First-principles data

Calculations on an O vacancy near the interface of HfSiO4 on Si(001) (0.9 Å into the amorphous HfSiO4 from interface 1, the upper (001) face of Si against HfSiO4, total charge 0, reaction: Si-Si + H2 → Si-H + H-Si) with r2SCAN meta-GGA (remark: one path at one site in one model; only H's modes are counted; not checked against measurements) yield a ZPE correction to the forward barrier (H) of -0.023 eV, a zero-point vibrational energy (ZPVE) correction to the forward barrier height, deuterium case of -0.017 eV, a zero-point energy correction to the reverse barrier for hydrogen of -0.121 eV, a zero-point shift of the backward barrier, ²H of -0.085 eV, a zero-point energy correction to the reaction energy, with hydrogen of 0.097 eV and a reaction ZPE change, products minus reactants, with D of 0.069 eV.